compound; space group; functional; result
BiSb2; P-3m1, trigonal; r²SCAN+rVV10; average interband dielectric loss factor ε″ over the 800–2500 nm band 67
Sr3Pd2As4; C2/m; r2SCAN; "interband part of Im ε(ω) at a photon energy of 0.5 eV 9.5; interband part of Im ε(ω) at a photon energy of 0.75 eV 3.9; interband part of Im ε(ω) at a photon energy of 1 eV 4.7; interband part of Im ε(ω) at a photon energy of 1.25 eV 5.2; interband part of Im ε(ω) at a photon energy of 1.5 eV 5.6; interband part of Im ε(ω) at a photon energy of 2 eV 14"
K2GeBr2Cl2; I4/mmm, tetragonal; r²SCAN+rVV10; volume 30.9 Å³ per atom
V2PdPt3; Cmmm; r2SCAN; absolute local spin moment on V including SOC 1.65 Bohr magnetons